When AlSiP3 [Pnma] is calculated with r2SCAN + SOC (remark: The undoped crystal's own electrons and holes change the coefficient by 10 μV/K or more up to 10¹⁸ per cm³ at 600 K and up to 10¹⁹ at 900 K, and the second set's often at heavier doping and lower temperature too. Those values hang on the gap, and on giving electrons and holes the same relaxation time. r2SCAN usually makes a gap too narrow. HSE06 gives these bands a gap of 0.87 eV), the σcc/τ at zero doping and T = 300 K is 0.00012 ×10¹⁸ per Ω m s, the σcc/τ at zero doping and T = 600 K is 0.050 ×10¹⁸ per Ω m s and the σcc/τ at zero doping and T = 900 K is 0.46 ×10¹⁸ per Ω m s.